{"compound": "ScAsTe", "system": "(010) surface slab, about 8 Å thick (on the ordered crystal's own axes), with Sb for the outermost As", "method": "DFT (PBEsol)", "vacuum work function [eV]": 4.39}
{"compound": "In2TeSe", "system": "neutral In vacancy (next to 1 In and 3 Te) in a sheet, 36-atom cell", "method": "DFT (r2SCAN)", "remark": "doubtful", "vacuum work function [eV]": 5.87}